First-principles data

[r2SCAN+rVV10] Ru(EtCp)2 adsorbed on bare Ta(110), coverage 0.81 per nm², intact (remark: partly dissociated, with a bond stretched by over 18%; at best metastable, as a reacted form is lower in r2SCAN+rVV10): largest change in Ru-C bond length on adsorption = 1.113 Å, largest change in C-C bond length on adsorption = 0.140 Å